According to DFT (r2SCAN), TiMoGe₄ (titanium molybdenum germanide) (Pmn2₁, #31) has a mean bond length at the Mo site for 9-fold coordination of 2.689 Å.